{"formula": "interstitial H atom in the vicinity of the a-HfO2/a-Al2O3 interface", "case": "2.3 Å into the amorphous HfO2 from interface 2, bonded to 1 O at charge +1, bonded to 2 Hf at charge -1", "xc": "TASK", "remark": "one site in one model; shallow levels aren't counted; its depth differs with its charge", "q(EF = E_VBM), a-HfO2 [e]": 1, "q(EF = E_CBM), a-HfO2 [e]": -1}
{"formula": "interstitial O atom in the vicinity of the a-HfO2/a-SiO2 interface", "case": "0.7 Å into the amorphous SiO2 from interface 2, bonded to 1 Hf + 1 Si at charge 0, bonded to 2 Hf + 1 Si at charge -2", "xc": "HSE06", "remark": "one site in one model; shallow levels aren't counted; the defect moves or rebonds away from this site; its depth differs with its charge", "q(EF = E_VBM), a-HfO2 [e]": 0.00, "q(EF = E_CBM), a-HfO2 [e]": -2}